Calculated properties

Formula	Space group	System	Functional	Remark	Result
polar Pca2₁ phase of HfO2 with 6.25 cat.% Bi and compensating vacancies on 1.56% of O sites	-	zero external stress, one Hf30Bi2O63 SQS supercell, one domain, index 1 for the long axis and 3 for the polar axis, pointing along P relative to fluorite	HSE	not checked against measurements	d33 -1.5 pm/V; d31 -5.1 pm/V; d32 -1.8 pm/V; d15 -5.1 pm/V; d24 5.1 pm/V; piezoelectric strain coefficient d33,f of a laterally clamped film, along c -3.32 pm/V
one Zr adatom on freestanding monolayer h-BN with a ring vacancy of six atoms whose 6 edge atoms each bear one H	-	adatom at its adsorption site, supercell with 72 sheet atoms	HSE06+rVV10 on r²SCAN+rVV10 geometries	-	HOMO energy relative to the vacuum level on the atom's side -3.59 eV; energy of the lowest unoccupied state referenced to the atom-side vacuum level -2.07 eV
an O vacancy near the interface of amorphous Al2O3 on amorphous SiO2	-	2.1 Å into the amorphous Al2O3 from interface 2, at a site bonded to 3 Al, Fermi level at the VBM of amorphous Al2O3, against O2 molecules	r²SCAN	one site in one model; includes a wider rearrangement of the stack; not converged with the cell's size; a lower structure may be missing; not checked against measurements	formation energy (q = +2) 1.33 eV
zinc-blende CdS	F-43m	point defect Zn_Cd, Δμ_i = 0 for all elements, relative to the elemental phases	r²SCAN with HSE06 band edges	not checked against measurements	formation energy (E_F = E_g/2) -0.23 eV; energetically most favorable charge state, Fermi level halfway between VBM and CBM 0.00 e
zinc-blende BP	F-43m	Ti on B's site, charge +1, Ti relaxed off the site, no free-carrier scattering, 1e20 defects/cm³, 300 K, relaxation-time approximation	r²SCAN + T-matrix and Boltzmann transport	this method missed its lab check on dopants that give free carriers	50% accumulation frequency of the lattice thermal conductivity 2.9 THz; phonon mean free path ℓ at which the normalised accumulated κ is 50% 770 nm
ZrO2 with the monoclinic P21/c structure and dual cation substitution by Lu (3.12%) and Nb (3.12%)	-	σ = 0, single SQS configuration, Zr30LuNbO64	r²SCAN	not checked against measurements	relative energy with respect to the ferroelectric Pca2_1 phase -48.5 meV per formula unit
reaction Si2H6* → SiH3SiH2* + H* on Si-terminated CoSi2(111) precovered with 3.6 CO per nm²	-	surface cell area 1.12 nm²	rev-vdW-DF2	-	silicon-hydrogen distance in the activated complex (bond being broken) 1.71 angstrom; imaginary frequency of the transition state (magnitude, rigid slab) 405 cm⁻¹; net Bader charge of the adsorbate at the transition state -0.15 e; ZPE correction to the forward barrier -0.05 eV
free-standing Hf0.5Zr0.5O2 slab (parent phase: tetragonal P42/nmc, orientation: (100), cation layers: 3)	-	indices based on a 3.6 × 3.6 × 5.2 Å unit cell, layered Hf/Zr ordering, bare surfaces	r²SCAN+rVV10	not checked against measurements; the film left that phase as it relaxed, and what it became depends on the search	d_1,2 (cation layers numbered from the higher-E_vac surface) 1.646 angstrom; d_2,3 (cation layers numbered from the higher-E_vac surface) 1.663 angstrom
amorphous In-Ga-Zn-O (In:Ga:Zn = 3:1:1)	-	Zn atom (neighbours O at 1.88, 1.93 and 2.00 Å; nearest metal In at 3.00 Å; 2.36 Å from the defect) at an O vacancy (charge +2; the missing O was bonded to 2 In and 2 Zn; nearest metals In at 2.2 Å, In at 2.3 Å, Zn at 2.4 Å, Zn at 2.8 Å and Zn at 3.0 Å)	HSE06 on r²SCAN geometries	such values missed their lab check; a learned potential made the glass	QCC C_Q for Zn-67 47.8 MHz; quadrupolar asymmetry parameter η_Q 0.71
a-ZrO2/a-Al2O3 interface with a nearby oxygen vacancy	-	3-coordinated site (all Al) in amorphous Al2O3, 4.2 Å away from interface 2	HSE	one site in one model; includes a wider rearrangement of the stack; a lower structure may be missing; this method missed its lab check; includes rebonding	mass-weighted displacement ΔQ between charge states +2 and 0 18.9 amu^½ Å
interstitial O in amorphous In-Ga-Zn oxide (In:Ga:Zn = 3:1:2)	-	at a site where it rests at charge 0 as a peroxide ion, with O bonded to Zn at 2.16 Å, In at 2.21 Å, In at 2.40 Å, and O bonded to In at 2.12 Å, In at 2.25 Å	HSE06 (relaxed in HSE06)	a learned potential made the glass; not checked against measurements, and a related check on crystals missed; one site in one model; includes a lasting rearrangement of the glass	E_CBM - E(0/−) 0.55 eV; E_CBM - E(−/2−) 1.25 eV; E(0/2−) - E_VBM 1.29 eV; E(0/−) - E_VBM 1.64 eV; E(−/2−) - E_VBM 0.94 eV
gaseous aluminium trichloride dimer (Al2Cl6)	-	Al atom (bonded to 4 Cl; one of 2 alike), isolated molecule	PBEsol ΔSCF on r²SCAN+rVV10 geometries	its lab check passed, but lacked some of these elements	Al 2p3/2 XPS peak shift in binding energy, referenced to Al with 3 bonded Cl neighbours in AlCl3 vapour -0.09 eV
amorphous Si3N4 with 4.3 NH2 and 4.3 NH per nm²	-	H2O adsorbed on a full inhibitor layer of pivalic acid (bound by tBuCOOH + NH2* → C5H9O2* + NH3; 3.4 per nm²), 1.16 nm² cell, gas at 10 Pa	transition-state theory on r²SCAN+rVV10	this method missed its lab check on layers' densities and losses; one patch of a glass that a learned potential made; the slab has a lower form	log10 θ_eq of the intact molecule at 250 °C, neglecting reactions -8.1
MoOCl adsorbed on Si-terminated hexagonal MoSi2(10-11)	-	-	rev-vdW-DF2	-	zero-point energy change on adsorption (ΔZPE) 0.05 eV; Bader charge on the adsorbate (net) -1.32 e; change in work function due to adsorption of one adsorbate per 1.07 nm² -0.18 eV; upper end of the adsorbate's harmonic vibrational spectrum 606 cm⁻¹
gaseous TaCl4(acac)	-	name: (acetylacetonato)tetrachlorotantalum	ωB97M-V//ωB97X-D3(BJ)	-	C 2p character of the added electron's orbital in the geometry-optimised anion 48 %; Ta 5d character of the added electron's orbital in the geometry-optimised anion 28 %; Cl 3p character of the added electron's orbital in the geometry-optimised anion 11 %; O 2p character of the added electron's orbital in the geometry-optimised anion 6 %; H 1s character of the added electron's orbital in the geometry-optimised anion 5 %; r_rms (added-electron orbital, anion at its optimized geometry) 2.3 angstrom
the reaction Al(CH3)3Cl* + TaCl4* → Al(CH3)2Cl* + Ta(CH3)Cl4* on Al-terminated Al3Ta(110)	-	-	r²SCAN+rVV10//rev-vdW-DF2	the same calculation in rev-vdW-DF2 missed its lab check; the program warned about an electronic state	E_TS − E_IS, with the reactants adsorbed separately as the initial state 1.25 eV
initially bare TiN(100), after replacing 11.2 N per nm² by 2 O each	-	removal of one surface atom as TiO2(g), 0.71 nm² surface cell	r²SCAN+rVV10	not checked against measurements; a rebuilt layer, which a real surface needn't reach; an upper bound	E_rem, lowest value among the sites found, any ligands sourced from the surface 8.53 eV
pristine Mo(110)	-	surface Mo atom (bonded to 10 Mo, and to 3 C of the adsorbate; 0.1 Å above the adsorbate-free surface's top heavy atom) beside intact adsorbed acetylacetone (enol), coverage 0.89 × 10¹⁴ cm⁻²	r²SCAN+rVV10	-	minimum Mo–Mo bond length 2.71 angstrom; Mo-Mo bond length (max) 3.22 angstrom; shortest Mo–C bond length to the adsorbate 2.22 angstrom; maximum Mo–C bond distance to the adsorbate 2.52 angstrom
V_O+NH near the interface of amorphous HfO2 on amorphous In2O3	-	at a depth of 0.6 Å in amorphous In2O3 from interface 1	HSE	one site in one model; a lower structure may be missing; includes a wider rearrangement of the stack; not checked against measurements	E_bind (>0 = bound) relative to free NH•, charge +2 before and after 2.70 eV
single Ru adatom on the Ru_0.75Mo_0.25 surface alloy on Ru(0001) (alloyed in the top layer only)	-	-	RPBE	the same calculation in r2SCAN+rVV10 missed its lab check on metal adatoms; the added element's arrangement is assumed	adatom adsorption energy E_ads (gas-phase atom as zero, negative if bound) -4.990 eV
Co	P63/mmc	in compression along [10-10], other stresses relaxed	GGA-PBEsol	-	Co–Co bond length (most elongated bond, 0% compressive strain) 2.458 angstrom; Co–Co bond length (most elongated bond, 0.8% compressive strain) 2.466 angstrom; Co–Co bond length (most elongated bond, 2% compressive strain) 2.480 angstrom; Co–Co bond length (most elongated bond, 4% compressive strain) 2.509 angstrom; Co–Co bond length (most elongated bond, 6% compressive strain) 2.547 angstrom; Co–Co bond length (most elongated bond, 8% compressive strain) 2.608 angstrom
hydroxylated α-Al2O3(0001), with 15.3 bridging OH per nm²	-	reaction O-H* + GaEt3 → O-GaEt2* + C2H6 (first ligand exchange), 1.37 nm² cell	rev-vdW-DF2//r²SCAN+rVV10	r2SCAN+rVV10 missed its lab check on barriers; a higher saddle may lie on the way; a lower path may exist	activation energy from the adsorbed state 1.26 eV; E_TS relative to separated reactants 0.22 eV; reverse activation energy from the adsorbed products 1.93 eV; overall energy barrier including desorption (largest rise from any state to a later one) 1.26 eV
BaPt5	P6/mmm	structure optimized with r2SCAN	r²SCAN + SOC	-	G/A (ballistic) across (0001) 0.500 ×10¹⁵ S/m²; G/A (ballistic) across (10-10) 0.373 ×10¹⁵ S/m²; G/A (ballistic) across (11-20) 0.378 ×10¹⁵ S/m²; G/A (ballistic) across (10-11) 0.486 ×10¹⁵ S/m²
Ni2Al3	P-3m1	H migration by the interstitial mechanism, no tunneling, in the fastest direction, nearly isotropic, under 1 bar of H2, as if the solution stayed dilute and no compound formed	RPBE + harmonic transition-state theory on rescaled r²SCAN geometries and vibrations	not checked against measurements	log10 permeability in atoms/(m·s) at 100 °C 4.9; log10 permeability in atoms/(m·s) at 400 °C 11.4; log10 permeability in atoms/(m·s) at 800 °C 14.5